Computed values

Within r²SCAN ΔSCF, a substitutional S impurity paired with an O interstitial defect in c-Si (charge +2, atom: O with 2 Si at 1.60 to 1.64 Å, part of the defect) (remark: such values missed their lab check; one k-point can split like atoms by about 0.3 eV) is found to have an O 1s XPS chemical shift vs. interstitial O (q = 0) of 1.01 eV, an initial-state component of the O 1s XPS chemical shift, referenced to the oxygen interstitial in the 0 charge state of 1.02 eV and a final-state contribution to the O 1s core-level shift relative to interstitial O in charge state 0 of -0.01 eV.
B–N bond scission of BN* to B* + N* over the Si termination of tetragonal MoSi2(112) was studied in r²SCAN+rVV10//rev-vdW-DF2 (remark: the same calculation in rev-vdW-DF2 missed its lab check; the surface itself rearranges), where its forward barrier Ea,fwd, referenced to the adsorbed reactant equals 1.51 eV.
Within DD-r²SCAN, Au incorporated on the Hf sublattice in m-HfO2 (net spin 1 μB at charge -2 and 0 μB at charge -3) (remark: it has rearranged away from the named sites; the host also self-traps holes; such values missed their lab check) is found to have a vertical emission energy for radiative hole capture at charge state -3 of 1.84 eV and a vertical valence-band-to-defect transition energy, initial charge -2 of 5.75 eV.
Within r²SCAN, oxygen vacancy with incorporated nitrogen near the interface between amorphous HfO2 and the amorphous InGa3Zn2O8 beneath it (0.2 Å into the amorphous HfO2 from interface 1) (remark: one site in one model; one charge is only metastable; the glass itself may hold the carrier; includes a wider rearrangement of the stack; its depth differs with its charge; the same calculation in HSE06 missed its lab check) is found to have a thermodynamic charge-state transition energy (+2/+1) measured from the valence band top of amorphous InGa3Zn2O8 of 2.45 eV and a thermodynamic charge-state transition energy (+1/0) measured from the valence band top of amorphous InGa3Zn2O8 of 2.39 eV.
the aqueous cleavage of the Si-O bond of Si(OSiH3)2F-OSiH3 (a cluster model of SiO2) by two HF (3 further explicit waters, etchant at 1 mol/L, its parts already together, associative path) was studied in ωB97M-V/SMD//B3LYP-D4 (remark: this method missed its lab check), where its ΔE_elec of the reactant complex vs. separated reactants equals -28.7 kJ mol⁻¹, its electronic energy of the first saddle point (Si–F bond making with H transfer) relative to the separated-reactant asymptote equals -20.1 kJ mol⁻¹, its electronic energy of INT1 (adduct) relative to the isolated reactants equals -39.9 kJ mol⁻¹, its TS2 electronic energy (2 × H transfer, vs. free reactants) equals -18.7 kJ mol⁻¹, its E_elec rel. to isolated reactants (2nd intermediate, adduct) equals -26.6 kJ mol⁻¹ and its electronic energy of the silicon–oxygen bond cleavage transition state (TS3) referenced to the infinitely separated reactants equals -20.4 kJ mol⁻¹.
Within PBE0-D3(BJ), gaseous [SbF3]2 is found to have a shortest Sb-F bond in the coordination sphere of the central atom of 1.885 angstrom, a r_max(Sb–F), central atom to ligand of 1.932 angstrom, an intrinsic atomic orbital (IAO) charge of the central Sb atom of 1.76 e, a net Bader charge on the Sb center of 2.17 e and a distance between the two central atoms of 3.808 angstrom.
interstitial C near the interface of SiO2 on 4H-SiC(1-100) (3.9 Å into the 4H-SiC from interface 1, bonded to 1 C + 2 Si at charge +2, bonded to 1 C + 3 Si at charge -2) was studied in TASK (remark: one site in one model; shallow levels aren't counted), where its most stable defect charge state at the valence-band edge of 4H-SiC equals 2 e and its stable charge state for EF at the 4H-SiC conduction band minimum equals -2 e.
the gas-phase bond fission of SiClBrI yielding SiBrI + Cl was studied in PBE0-D3(BJ)//ωB97X-D3(BJ) (remark: not checked against measurements), where its 0 K bond dissociation energy equals 3.05 eV.
Within r²SCAN+rVV10, bis(ethylcyclopentadienyl)ruthenium adsorbed on a full inhibitor layer of chlorotrimethylsilane (bound by SiMe3Cl → SiC3H8Cl* + ½ H2; 1.9 per nm²), less one molecule per cell, on clean ruthenium (0001) surface (1.57 nm² cell) (remark: not checked against measurements; includes a rearrangement of the surface; the inhibitors move aside, over an unknown barrier; the reference layer relaxed to a lower form) is found to have an E_ads of the molecule (negative = bound) of -1.73 eV.
Within r²SCAN-D4//ωB97X-D3(BJ), the gas-phase dissociative ionization e⁻ + SiCpF3 → SiF3⁺ + Cp + 2 e⁻ (remark: not checked against measurements) is found to have a minimum energy thermochemically required for the reaction at 0 K of 12.47 eV.
Within r²SCAN+rVV10, tetragonal (P42/nmc) Hf0.5Zr0.5O2 with Ba on 3.12% of the cation sites and compensating vacancies on 1.56% of the O sites (clamped to the polar phase's (001) plane at +3% biaxial strain, in its own lowest orientation, one quasi-random Zr16Hf15BaO63 cell) (remark: not checked against measurements; the tetragonal cell is distorted, and is tetragonal only on average) is found to have an ε∞ (mean) of 4.76.
Within r²SCAN+rVV10, a pseudomorphically strained Ag thin film on an adsorbate-free cubic TaN(100) substrate is found to have an in-plane biaxial strain relative to the film's own bulk fcc (100) (positive = tensile) of 7.6 % and a lattice mismatch strain of the film against bcc (100) at the same volume per atom (positive if the film is stretched) of -4.1 %.
the ligand redistribution WF6(g) + Al(C2H5)3(g) → W(C2H5)F5(g) + Al(C2H5)2F(g) was studied in ωB97X-D3(BJ), where its first reactant's reacting W–F bond length equals 1.84 angstrom, its W–F Mayer bond order in the first reactant (reacting bond) equals 1.09, its atomic charge of W in the first reactant from Hirshfeld population analysis equals 0.99 e, its r(Al-C) for the reacting bond of reactant 2 equals 1.96 angstrom, its Mayer bond order of the reacting Al-C bond in the second reactant equals 1.03 and its Hirshfeld (stockholder) charge of aluminum in the second reactant equals 0.57 e.
the gas-phase reaction GeCl4(NH2Me) → GeCl4 + MeNH2 was studied in CCSD(T)//PBE0-D3(BJ) (remark: not checked against measurements), where its DH_298 (bond dissociation enthalpy) equals 28.1 kJ mol⁻¹.
the gas-phase ion-pair formation e⁻ + SiCl2(OEt) → SiCl2⁻ + OEt⁺ (rearranged) + e⁻ was studied in PBE0-D3(BJ)//ωB97X-D3(BJ) (remark: not checked against measurements), where its minimum energy thermochemically required for the reaction at 0 K equals 8.10 eV.
Within r²SCAN on HSE06 geometries, Ge incorporated on the N sublattice in β-Si3N4 (charge -2, spin 1/2, on the N site with 3 Si at a mean 1.74 Å, about Cs symmetry) (remark: this charge is never the stable one) is found to have a net spin magnetization summed over all Ge sites of 0.00 electrons, a net spin magnetization summed over all N sites of 0.38 electrons and a net spin magnetization summed over all Si sites of 0.62 electrons.